At the Tersoff (force field) level, ordered Si0.5Ge0.5 in R-3m (uniaxial [11-20] strain of +2%) shows a strain-induced change in total energy of 3.832 meV atom⁻¹ and a uniaxial normal stress (compression negative) of 2.887 GPa. According to GGA-PBE, zinc-blende HgSe in F-43m (+3% biaxial strain in the (001) plane) has a strain-induced change in total energy of 5.724 meV atom⁻¹ and an average in-plane stress (tensile positive) of 0.989 GPa. At the r²SCAN+rVV10 level, NbMo3S8 in Imm2 (-2.4% uniaxial strain along [100]) shows a strain-induced change in total energy of 7.278 meV atom⁻¹ and a uniaxial normal stress (compression negative) of -5.279 GPa. At the MACE-MPA-0 (machine-learned potential) level, Sr2TiMnO6 in Fm-3m ((001) biaxial strain, ε = -1.2%) shows a strain-induced change in total energy of 2.259 meV atom⁻¹ and an average in-plane stress (tensile positive) of -2.949 GPa. According to GGA-PBEsol, Li2NbOsO6 in R3 (-2.4% biaxial strain in the (0001) plane, other dimensions held) (remark: doubtful) has a strain-induced change in total energy of 11.39 meV atom⁻¹ and an average in-plane stress (tensile positive) of -7.859 GPa. According to r²SCAN, TaPO5 in C2/c (ε_biax = -3.6% in the (100) plane, all other strains zero) has a strain-induced change in total energy of 26.54 meV atom⁻¹ and an average in-plane stress (tensile positive) of -9.303 GPa. At the SevenNet-0 (machine-learned potential) level, MgCdTe2 in P3m1 (+4.5% shear strain between [1-100] and [0001]) shows a strain-induced change in total energy of 2.147 meV atom⁻¹ and a tangential stress of 0.428 GPa. At the PET-OMAD-S (machine-learned potential) level, SnCdS2 in P4/mmm (+1% uniaxial strain along [100]) shows a strain-induced change in total energy of 0.395 meV atom⁻¹ and a uniaxial normal stress (compression negative) of 0.587 GPa.